Calculated properties

formula & space group & case & method & remark & result \\
\hline
Ni$_{3}$Cu & Imm2, no. 44 & (100) surface, thickness t = 7.4 Å & r²SCAN & - & total magnetic moment per atom 0.48 μB/atom \\
Sc5GeTe4 & I4/m & (100) surface, 9.1 Å film & HSE03 & doubtful: it includes the strain energy of another functional's geometry & γ$_{surf}$ 0.80 J m⁻² \\
CoC$_{4}$N$_{2}$H$_{4}$Cl$_{2}$ & Cmmm, no. 65 & 2D form, 2-layer stack & HSE & - & electron affinity 3.70 eV \\
IrRuO$_{4}$ & P2$_{1}$/c, no. 14 & - & AM05 & - & density of electronic states g(E) within roughly 0.4 eV on either side of the Fermi level 0.574 states/eV per atom \\